| crystal | space group | system | method | near-Fermi-level density of states (DOS, window half-width ≈ 0.2 eV) [states/eV per atom] |
|---|---|---|---|---|
| MgHfSb | P4/nmm | (001)-oriented surface, 14.7 Å film | HSE12 | 0.211 |
| Tc2P3 | - | (100) film, about 10 Å thick, with As for the outermost P | SCAN+rVV10 | 0.565 |
| TaCuZn2 | P4mm | (110) surface, 7.9 Å film | HISS+SOC | 0.339 |
| SrGa6 | P4/nbm | (101)-oriented surface, 4.8 Å film | HSE06 | 0.315 |